Calculated properties

crystal  case  method  remark  result
(11-20)-oriented 180° wall in LiNbO3 (R3c)  Y wall, -3% biaxial strain perpendicular to the polar axis  r2SCAN+rVV10  not checked against measurements  σ_DW 194.1 mJ/m²; barrier to domain-wall propagation by one step, whole wall moving together 62.1 mJ/m²; zero-barrier field for rigid domain-wall motion at 0 K 7.8 MV/cm; polarization difference across the domain wall 179.8 μC/cm2; dilatation normal to the domain wall -1 pm; largest Bloch-like polar displacement in the wall 0.03 Å
(10-10) 180° domain wall in wurtzite Al0.500Zn0.250Hf0.250N  zigzag IDB* wall, 1 random configuration, cell size 216 sites  r2SCAN+rVV10  not checked against measurements  σ_DW 176 mJ/m²; average Peierls-type barrier for one-step motion of a flat domain wall 270 mJ/m²
(11-20) 180° domain wall in wurtzite Zn0.750Be0.250O  armchair 180° wall, one random site decoration, 240 sites  r2SCAN on r2SCAN+rVV10 geometries  not checked against measurements  σ_DW 209 mJ/m²; average Peierls-type barrier for one-step motion of a flat domain wall 178 mJ/m²
the 180° domain wall on (010) in polar orthorhombic (Pca21) Hf0.833La0.083Ta0.083O2  with the tetragonal pattern kept and the polar layers in register, one random arrangement of 216 sites  LDA on r2SCAN+rVV10 geometries  not checked against measurements  σ_DW 335 mJ/m²